Calculated properties

- gas-phase DEA reaction CrOBr2 + e⁻ → CrOBr⁻ + Br: r2SCAN-D4//ωB97X-D3(BJ) (remark: not checked against measurements) thermochemical threshold energy at 0 K 1.35 eV
- gaseous Fe(chd)(CO)2⁺, doublet, cation of: dicarbonyl(1,3-cyclohexadiene)iron: PBE0-D3(BJ)//ωB97X-D3(BJ) electronic energy of the quartet relative to the doublet 0.31 eV
- Cu2O(100) with 5.6 bridging OH per nm² (a model of copper's native oxide), reaction OH* + BuSH → SBu* + H2O (BuSH = butanethiol), 1.43 nm² cell, gas at 10 Pa: transition-state theory on r2SCAN+rVV10 (remark: this method missed its lab check on sticking probabilities) Arrhenius activation energy of the reaction from the adsorbed state (250 °C) 0.48 eV, log10 of the prefactor of the reaction from the adsorbed state in s⁻¹ (250 °C) 12.5, log10 of the rate constant of the reaction from the adsorbed state in s⁻¹ (250 °C) 7.8, log10 of the reverse rate constant in s⁻¹ (250 °C) 8.4, log10 of the reaction probability per collision (250 °C) -3.0
- amorphous InGaZnO4 (a-InGaZnO4), O atom (bonded to 1 In, 2 Ga and 1 Zn; 3.63 Å from the defect) at interstitial H (charge -1; as a hydroxyl; nearest metals Zn at 2.4 Å, Ga at 2.7 Å, In at 2.8 Å, In at 2.9 Å and Zn at 3.3 Å): LAK on r2SCAN geometries (remark: such values missed their lab check; a learned potential made the glass; metals trap two of the electrons, and in HSE06 such forms are almost never as stable as charge +1; includes a lasting rearrangement of the glass) quadrupole coupling C_Q of ¹⁷O 2.31 MHz
- dissociation of an isolated MoClBr molecule into MoCl and Br⁻ upon capture of a free electron: r2SCAN-D4//ωB97X-D3(BJ) (remark: not checked against measurements) thermochemical threshold energy at 0 K 0.06 eV
- gas-phase dissociation GaHMe2 → GaMe2 + H: PBE0-D3(BJ)//ωB97X-D3(BJ) (remark: not checked against measurements) bond dissociation energy at 0 K 3.28 eV
- [Cu(C2H4NO2)(OH)]⁻ dissolved in water, linear, singlet, ligand bound by 1 amine N; ligand, in any protonation state: glycinate: ωB97M-V/SMD//B3LYP-D4 with no outer waters Wiberg bond order from Cu to the ligand's amine N 0.25, Wiberg bond order from Cu to hydroxide 0.29
- gaseous HfF(NH2), name: amidofluorohafnium: ωB97M-V//ωB97X-D3(BJ) (remark: the spin-orbit correction may lower a closed shell slightly too much) change in the cation's energy on relaxing from the neutral's geometry -0.29 eV, change in the anion's energy on relaxing from the neutral's geometry -0.08 eV
- Ca/Zr co-doped zinc-blende GaN (4.17% Ca and 4.17% Zr, as fractions of cation sites), stress-free, one quasi-random Ga44Ca2Zr2N48 cell: r2SCAN+rVV10 volume per cation site 23.40 Å³
- Hf0.5Zr0.5O2 (polar orthorhombic Pca2₁) doped with Er on 6.25% of the cation sublattice and charge-balanced by vacancies on 1.56% of O sites, (111) film at -2% biaxial strain, one quasi-random Hf15Zr15Er2O63 cell: DFT (PBEsol) (remark: not checked against measurements; 4f levels left out) calculated band gap (counting any defect levels) 3.35 eV
- O/Cu(100) with 15.8 O atoms nm⁻² adsorbed on the originally clean surface, 1.01 nm² cell: r2SCAN+rVV10 (remark: a rebuilt layer, which a real surface needn't reach; from a provisional projection; r2SCAN+rVV10's magnetism here may be an artefact) mean ICOHP of the intact back bonds to Cu before the modification (lifted surface Cu bonded to 2 O of the added atoms) -1.09 eV, mean ICOHP of the intact back bonds to Cu after the modification (lifted surface Cu bonded to 2 O of the added atoms) -0.45 eV
- amorphous gallium zinc oxide with an atomic Ga:Zn ratio of 1:5, Zn atom (bonded to 4 O; 3.97 Å from the defect) at an O vacancy holding one H (charge +1; as H on metal; the missing O was bonded to 1 Ga and 3 Zn; nearest metals Zn at 1.5 Å, Zn at 2.1 Å, Zn at 2.1 Å, Ga at 2.4 Å and Zn at 3.4 Å): LAK on r2SCAN geometries (remark: such values missed their lab check; a learned potential made the glass) quadrupole coupling C_Q of ⁶⁷Zn 11.4 MHz